First-principles data

HSE06 hybrid DFT predicts that TiSiO4 (P2) has a calculated smallest direct gap of 5.794 eV.
DFT-LDA predicts that SiGe (Pmm2) has a calculated smallest direct gap of 0.491 eV.